Calculated properties

densified vitreous SiO2, one Kr atom, diffusion bottleneck of a single cell, in an Si9O9 ring, centered 1.43 Å from the closest atom of the guest-free glass, closest contact d(Kr–O) = 2.59 Å by r2SCAN+rVV10 (remark: the glass is a bond-switching model) → length of the activated jump 7.7 angstrom, largest shift in position of a glass atom from before to after the hop 0.4 angstrom, single-jump Ea from the less stable side (coarser settings) 3.06 eV, migration energy Em for that individual jump from its deeper side, computed with coarser settings 3.10 eV
OSG network (SiCOH) of composition Si22C22O33H66 with as many CH3 groups as silicon atoms, one CH4 molecule, at the migration bottleneck of one glass model, centred 1.76 Å from the nearest atom before gas insertion, tightest contact 2.08 Å from guest H to host H by r2SCAN+rVV10 (remark: the glass is a bond-switching model; the gas only turns or shifts at the saddle; a lower path may be missing; the top is approximate, as no saddle converged) → length of the activated jump 0.1 angstrom, largest shift in position of a glass atom from before to after the hop 0.2 angstrom, single-jump Ea from the less stable side (coarser settings) 0.78 eV, migration energy Em for that individual jump from its deeper side, computed with coarser settings 0.79 eV
amorphous silicon oxycarbide with 9% C and no H (modelled as Si42C10O64), one CO molecule, at one cell's bottleneck, in a ring of 7 Si and 7 O atoms, centred 2.31 Å from the nearest atom of the undisturbed glass, closest contact C to O 2.52 Å by r2SCAN+rVV10 (remark: the glass is a bond-switching model; for the intact gas, which may also react with the glass) → length of the activated jump 8.6 angstrom, largest shift in position of a glass atom from before to after the hop 0.1 angstrom, single-jump Ea from the less stable side (coarser settings) 0.60 eV, migration energy Em for that individual jump from its deeper side, computed with coarser settings 0.99 eV